With r2SCAN, we obtain for a BiSc2Te(10-12) slab (P6_3/mmc) a vacuum work function of 3.03 eV. With HSE06, we obtain for FeMgMoO4 (Imm2) a calculated electronic band gap of 1.78 eV. Calculations on CuNiPd2 (I4/mmm) with r2SCAN yield a magnetic moment per atom of 0.34 Bohr magnetons per atom. With r2SCAN, we obtain for Mn3V (Immm) a formation energy per atom of -0.10 eV per atom.